Electron transport in rhombohedral InYSe$_2$ (R$\bar{3}$m) was studied in r2SCAN + SOC (remark: The undoped crystal's own electrons and holes change the coefficient by 10 μV/K or more up to 10¹⁸ per cm³ at 900 K, and the second set's often at heavier doping and lower temperature too. Those values hang on the gap, and on giving electrons and holes the same relaxation time. r2SCAN usually makes a gap too narrow. HSE06 gives these bands a gap of 1.15 eV), where its thermoelectric power at 900 K and a carrier density of 1e+18 cm⁻³ equals -340 μV K⁻¹, its thermoelectric power at 900 K and a carrier density of 1e+19 cm⁻³ equals -567 μV K⁻¹, its thermoelectric power at 900 K and a carrier density of 1e+20 cm⁻³ equals -378 μV K⁻¹ and its thermoelectric power at 900 K and a carrier density of 1e+21 cm⁻³ equals -189 μV K⁻¹.
rhombohedral ZnMnC$_2$O$_6$ (R$\bar{3}$) was studied in r2SCAN+U, where its per-axis rms displacement of Zn atoms from equilibrium at 0 K equals 0.043 Å, its per-axis rms displacement of Mn atoms from equilibrium at 0 K equals 0.044 Å, its per-axis rms displacement of C atoms from equilibrium at 0 K equals 0.050 Å and its per-axis rms displacement of O atoms from equilibrium at 0 K equals 0.058 Å.
Within r2SCAN + SOC, electron transport in covellite copper monosulfide (remark: The undoped crystal's own electrons and holes change the coefficient by 10 μV/K or more up to 10²¹ per cm³ at 300 K, up to 10²¹ at 600 K and up to 10²¹ at 900 K, and the second set's often at heavier doping and lower temperature too. Those values, of which some even have their sign reversed, hang on the overlap, and on giving electrons and holes the same relaxation time. r2SCAN can close a real gap. HSE06 gives these bands no gap) is found to have a thermoelectric power at 900 K and a carrier density of 1e+18 cm⁻³ of 24 μV K⁻¹, a thermoelectric power at 900 K and a carrier density of 1e+19 cm⁻³ of 24 μV K⁻¹, a thermoelectric power at 900 K and a carrier density of 1e+20 cm⁻³ of 24 μV K⁻¹ and a thermoelectric power at 900 K and a carrier density of 1e+21 cm⁻³ of 27 μV K⁻¹.
hexagonal MgAs$_2$O$_6$ (P6$_3$/mcm) was studied in r²SCAN, where its average frequency weighted by the Mg partial VDOS equals 231 cm^-1, its average frequency weighted by the As partial VDOS equals 328 cm^-1 and its average frequency weighted by the O partial VDOS equals 527 cm^-1.